Computed values

| formula | symmetry | case | functional | remark | result |
|---|---|---|---|---|---|
| tetragonal ZrSiO₄ (zirconium silicate) | I4₁/amd, tetragonal | La_Zr, charge +1, spin 1, about C1 symmetry, nucleus: O with 1 Si at 1.68 Å, 1 Zr at 2.23 Å and 1 La at 2.60 Å, 5.15 Å from the atom with the most spin | PBEsol on HSE06 geometries | the defect's images may have set the spin's place | a_iso(¹⁷O) -13.4 MHz; uniaxial hyperfine constant b of the oxygen-17 nucleus (A∥ = a + 2b) -24.3 MHz; ¹⁷O CQ -4.26 MHz; net unpaired spin inside the atomic Voronoi polyhedron 0.319 electrons |
| monoclinic hafnium oxide | - | Nb_Hf-Si_Hf pair, net spin 1 μB at charge -2 and 2 μB at charge -3 | r2SCAN | may be a broken-symmetry spin state; the pair isn't bound at some charges; the host also self-traps holes; such energies were too low in their lab check | classical (Franck-Condon) emission energy for radiative hole capture at charge -3 3.59 eV |
| H-terminated Si(111) (initially one H per surface Si) with 0.9 H atoms per nm² replaced by Br | - | recoil ejection of SiBr from the surface, kick along the outward normal to the group SiBr as a whole, which has 3 Si-Si bonds to the surface and whose Si lies 2.26 Å below the highest atom, 1.15 nm² cell at 0 K, one trajectory after a recoil of 18.78 eV | r2SCAN molecular dynamics | - | restoring force on SiBr at 9.09 fs 3.33 eV/Å; restoring force on SiBr at 18.56 fs 4.77 eV/Å; restoring force on SiBr at 28.31 fs 3.96 eV/Å; restoring force on SiBr at 38.43 fs 2.55 eV/Å; restoring force on SiBr at 50.73 fs 2.06 eV/Å; restoring force on SiBr at 61.79 fs 2.02 eV/Å |
| WF₆ on AlN(0001) carrying F at a 3:4 ratio to the top Al atoms | - | coverage 1.00 per nm², intact | r2SCAN+rVV10 | the slab has an unscreened polarization field; a bond of the surface opens | shortest W(adsorbate)-F(surface) bond length 2.07 Å; shortest F(adsorbate)-Al(surface) bond length 1.81 Å; maximum change in W–F bond length upon adsorption 0.242 Å |
| gaseous GeCl3(OSiH3) | - | name: trichloro(siloxy)germane | binary-encounter-Bethe (BEB) theory on Hartree-Fock orbitals with an ωB97M-V threshold | this method missed its lab check | σ_max (total electron-impact ionization) 16.2 Å² |
| α-quartz silica | - | P_Si-S_O pair, charge 0, spin 1/2, about C1 symmetry, nucleus: O with 2 Si at 1.61 Å, 4.81 Å from the atom with the most spin | HSE06 | this charge is never the stable one | spin-up minus spin-down p occupation in the atom's PAW sphere 0.007 electrons |
| one Cr atom on free-standing pristine monolayer MoS₂ in the 1H phase, under 2% biaxial tension | - | - | rev-vdW-DF2 on r2SCAN+rVV10 geometries | the same calculation in r2SCAN+rVV10 missed its lab check | adsorption energy at the most stable site, relative to the isolated atom (positive = bound) 1.45 eV; energy at the penetration transition state, referenced to the free atom -0.07 eV |
| cubic gallium arsenide | - | W_Ga, net spin 2 μB at charge +1 and 1 μB at charge 0 | DD-r2SCAN | the spin is unsure; such values missed their lab check | classical (Franck-Condon) emission energy for radiative electron capture at charge +1 0.31 eV; E_opt (vertical), electron photoionization to the conduction band from charge 0 0.45 eV; classical (Franck-Condon) emission energy for radiative hole capture at charge 0 0.90 eV; optical ionization energy (vertical) for hole detrapping from charge +1 1.04 eV |
| an NbOI2-type monolayer of NbOCl2 | - | at -2% biaxial strain, relaxed from a polar start | PBEsol | the same calculation in r2SCAN+rVV10 missed its lab check; it has no polar well | polar displacement of the metal atoms along the metal–oxygen chains 0.001 Å |
| perovskite NaTaO3 | - | (110) film at -2% biaxial strain, space group Pnma, pseudocubic axes a ≤ b | PBEsol | the same calculation in r2SCAN+rVV10 missed its lab check; r2SCAN+rVV10 missed a lab check of how strain shifts anatase's soft mode; the soft mode is very sensitive to the pseudopotentials | soft phonon frequency for polarization along a 82 cm^-1; soft phonon frequency for polarization along b 82 cm^-1; soft-mode frequency along the c axis 147 cm^-1; fractional soft-mode contribution to ε_ion along a 0.63; soft-mode fraction of the ionic dielectric constant along b 0.63; relative weight of the soft mode in the phonon part of the permittivity (E ∥ c) 0.84 |
| amorphous 1:3:6 indium-gallium-zinc oxide | - | O atom (bonded to 2 Ga and 1 Zn at 1.87 to 1.97 Å), defect-free, quenched sample 7 | r2SCAN with semicore states | such values missed their lab check; a learned potential made the glass; the sign means little, as η is near 1 | ¹⁷O NMR quadrupolar coupling parameter C_Q 3.94 MHz |
| clean Ir(111) surface | - | band of the symmetric N-C stretch of CH3 bonded to N (one mode per cell) at the reacting site before the step NMe2* + H* → HNMe2 (earlier: HNMe2 dissociates at a bond to H), 1.0 nm² cell | r2SCAN+rVV10 | - | mean length of the bonds involved in the stretch 1.470 Å; Cartesian interatomic force constant along the bond 17.5 eV/Å² |
| HfZrO₄ (HZO) | Pc, monoclinic | Cr_Hf, polar orthorhombic phase, Hf and Zr in alternate (001) planes, charge 0, spin 1, about C1 symmetry, nucleus: Zr with 7 O at 2.04 to 2.33 Å, 3.34 Å from the atom with the most spin | HSE06 | - | net unpaired spin inside the atomic Voronoi polyhedron 0.004 electrons; s-orbital spin population in the atom's PAW sphere 0.002 electrons; Nd↑ − Nd↓ in the atom's PAW sphere 0.002 electrons |
| reaction SiOC(CH3)(CHC(CH3)(O))* → acac* + Si* on Co/Si-terminated CoSi2(110) | - | acac: acetylacetonate | r2SCAN+rVV10//rev-vdW-DF2 | the same calculation in rev-vdW-DF2 missed its lab check | activation barrier relative to the adsorbed reactant 0.55 eV |
| calcium- and zirconium-codoped wurtzite GaN, with 16.7% and 16.7% of cation sites occupied, respectively | - | (0001) film at 0% biaxial strain, one quasi-random Ga32Ca8Zr8N48 cell, uniform polarization reversal through the layered hexagonal structure | r2SCAN+rVV10 | not checked against measurements | polarization switching barrier 328.2 meV per formula unit; energy difference between the reversed and initial states at fixed dopant positions -3.9 meV per formula unit; Psp (half the switching charge along c) 113.0 μC/cm² |
| the gas-phase abstraction Sc(Me-amd)Cp2 + H → Sc(CH3NC(CH2)NCH3)Cp2 + H2 | - | Me-amd: N,N'-dimethylacetamidinate | transition-state theory with Eckart tunneling on ωB97M-V//ωB97X-D3(BJ) | not checked against measurements | base-10 logarithm of the high-pressure-limit probability of reaction per collision at 100 °C -6.9; base-10 logarithm of the high-pressure-limit probability of reaction per collision at 200 °C -6.1; base-10 logarithm of the high-pressure-limit probability of reaction per collision at 300 °C -5.5; base-10 logarithm of the high-pressure-limit probability of reaction per collision at 400 °C -5.1 |
| hydroxylated α-Al₂O₃(0001) with 15.3 bridging OH/nm² | - | reaction O-H* + SiH2Cl2 → O-SiH2Cl* + HCl (first ligand exchange), 1.37 nm² cell | RPBE//r2SCAN+rVV10 | r2SCAN+rVV10 missed its lab check on barriers | forward barrier, highest climb from a minimum to a saddle point 0.87 eV |
| diffusion of Mn along the Σ9 (114)[11̄0] symmetric tilt grain boundary of fcc Cu | - | - | r2SCAN | this method missed its lab check; may depend on the cell's width | minimum activation energy over directions, referenced to bulk diffusion -0.32 eV; Ea,gb(min) − Ea,bulk + ΔE_seg -0.61 eV |
| reaction [MoO₄]²⁻ + C₆H₆O₃ ⇌ [MoO₃(C₆H₅O₃)(OH)]²⁻ in aqueous solution | - | ligand, in any protonation state: maltolate | ωB97M-V/SMD//B3LYP-D4 with 12 explicit outer waters | not checked against measurements, and ωB97M-V/SMD's mean absolute error on binding constants is 2.5 log units | log10(Keq) at T = 25 °C -1.4; standard Gibbs energy of reaction (ΔrG°) at 25 °C 8.2 kJ/mol |
| glassy In₂O₃ | - | In atom (neighbours O at 2.07, 2.12, 2.16, 2.27, 2.27 and 2.30 Å; nearest metal In at 3.09 Å; 2.69 Å from the defect) at interstitial H (charge +1; as a hydroxyl; nearest metals In at 2.4 Å, In at 2.4 Å, In at 2.5 Å, In at 2.7 Å and In at 3.5 Å) | r2SCAN ΔSCF | not checked against measurements; a learned potential made the glass; the structure isn't a minimum in HSE06; without the cell's charged background, about 0.2 eV higher per unit of positive charge | In 3d binding energy relative to the average for indium in the defect-free film 0.14 eV |
| intermediate formed during Si–O scission of SiF₃-OSiH₃ (SiO₂ model cluster) by OH⁻ in water | - | 1 further explicit water, etchant at 1 mol/L, associative path; at this point: adduct | B3LYP-D4/C-PCM | - | distance between the central Si and the leaving O 1.674 Å |
| the reaction Al(C2H5)3* → Al(C2H5)2* + C2H5* on Al-terminated θ-CuAl2(001) precovered with 2.2 Me-amd per nm² | - | 1.83 nm² cell, Me-amd: N,N'-dimethylacetamidinate | harmonic transition-state theory on RPBE//rev-vdW-DF2 | the layer has a lower arrangement that the search missed; the barrier may be too high, as the path starts above the reactants' lowest state; the saddle has no imaginary mode on a rigid slab; the layer rearranges into a higher form than its reference, and a lower one may exist; may be too fast, as any rise to the separated fragments isn't counted | log10 of the probability of reaction per impinging gas molecule at 300 °C, provided the layer does not block it -28.4 |
| thermal atomic layer deposition of MoSi₂ on the Si-terminated (101̄1) surface of hexagonal MoSi₂ using MoF₅ followed by SiH₃N(CH₃)₂ | - | doses: 10 Pa for 2 s then 100 Pa for 10 s, with 5 s purges | a mean-field microkinetic model on rev-vdW-DF2 (worse than guessing on published processes) | this model missed its lab check; saturation is unsure, as dense layers rebuild the surface; rests on which adsorbates are assumed to crowd each other; a dose's limit may be the assumed depth at some temperatures; near this end, the outcome rests on a by-product's vapour pressure, which is very unsure | T_min of the ALD window (scan range 50–400 °C) 125 °C; upper bound of the ALD temperature window, 50–400 °C scan 150 °C |
| cubic Mg₃CdTe₄ | P4̄3m, cubic | Bi_Te, an ordered alloy, in the growth that favours it most, with chemical potentials relative to the elements of 0 eV for Bi and -1.03 eV for Te | r2SCAN+rVV10 with HSE06 band edges | the defect may not keep this charge in a larger cell; an unsure finite-size correction; not checked against measurements | defect formation energy at the valence band maximum (q = +4) 1.07 eV |
| Pca21-phase ZrO₂ with magnesium on 3.12% of its cation sites, 1.56% of its O sites vacant to compensate and a further 1.56% vacant without compensation | - | stress-free, one quasi-random Zr31MgO62 cell, uniform polarization reversal with oxygen crossing the cation planes, through Pbcm | r2SCAN+rVV10 | not checked against measurements | polarization switching barrier 121.9 meV per formula unit; energy difference between the reversed and initial states at fixed dopant positions 9.3 meV per formula unit; Psp (half the switching charge along c) 65.5 μC/cm² |
| bare Al(111) surface | - | ordered monolayer of the alcohol C12H26O (R-OH → RO* + ½ H2, R = dodecyl), 4.15 molecules per nm², 2 per cell | optB88-vdW on rev-vdW-DF2 geometries | not checked against measurements; a thicker slab binds a little more weakly | ΔE_rxn per molecule (vs uncoated surface + gas, negative if favourable) -2.60 eV |
| O-vacancy defect near the interface between SiO₂ and GaN(11̄00) | - | 0.7 Å into the amorphous SiO2 from interface 1, total charge 0, reaction: the O vacancy + H2 → 2 H on its cations | HISS | one path at one site in one model; an end point may not be fully relaxed; the end differs between HSE06 and r2SCAN; not checked against measurements | barrier height for the reverse reaction 1.19 eV |
| amorphous In-Ga-Zn oxide (In:Ga:Zn = 3:1:2) | - | O atom (bonded to 2 In and 1 Zn; to 2 In and 2 Zn without the defect; 2.79 Å from the defect) at an O vacancy with one H 4.0 Å away (charge -1; as H on metal; the missing O was bonded to 2 In and 2 Zn; the metals nearest to the vacant site are In at 1.3 Å, In at 1.7 Å, In at 2.8 Å, Zn at 3.8 Å and Ga at 3.8 Å) | HSE06 on r2SCAN geometries | such values missed their lab check; a learned potential made the glass; metals trap two of the electrons, and in HSE06 such forms are almost never as stable as charge +1 | ¹⁷O NMR quadrupolar coupling parameter C_Q 5.50 MHz |
| dissociation step *CC(CF₃)O → *CF₃CO + *C on the (100) facet of Rh | - | - | optB88-vdW//rev-vdW-DF2 | the same calculation in rev-vdW-DF2 missed its lab check | activation barrier relative to the adsorbed reactant 0.79 eV |
| amorphous InGaO_x (In/Ga = 3/1) | - | O atom (neighbours In at 2.06 Å (which has 5 O), In at 2.14 Å (5 O), In at 2.14 Å (5 O)), defect-free, quenched sample 8, 1 eV broadening, energy scale calibrated to ZnO's measured peak | r2SCAN with a full core hole | such values missed their lab check; a learned potential made the glass | leading-edge position of the O K-edge XAS at σ_abs = 0.25 Mb 531.10 eV; O K-edge XAS centroid (528–548 eV) 538.41 eV; E_peak (O K-edge XAS, peak 1 of 5) 532.6 eV; E_peak (O K-edge XAS, 2nd of 5 peaks) 535.9 eV; hν at O K-edge XAS peak 3 of 5 538.3 eV; location of the 4th of 5 maxima in the O K-edge absorption cross-section 544.1 eV |
| amorphous In-Ga-Zn oxide (In:Ga:Zn = 1:1:2) | - | Zn atom (bonded to 4 O; 3.08 Å from the defect) at interstitial H (charge +1; as a hydroxyl; nearest metals Ga at 2.4 Å, Zn at 2.5 Å, Ga at 2.7 Å, Zn at 2.8 Å and In at 2.9 Å) | r2SCAN | not checked against measurements; a learned potential made the glass; without the cell's charged background, about 0.2 eV higher per unit of positive charge; with the core hole its sign may differ | initial-state zinc 1s core-electron binding energy minus its mean value in the film without defects 0.23 eV; initial-state Zn 1s core-level binding energy shift relative to the same atom in the defect-free structure 0.13 eV |
| nitrogen adatom on the Ru(0001) surface precovered with 1.3 hfac per nm² | - | 1.59 nm² cell, hfac: hexafluoroacetylacetonate | rev-vdW-DF2 | this method missed its lab check on clean surfaces | reaction energy of formation from gaseous NH₃ and gaseous H₂ -0.42 eV |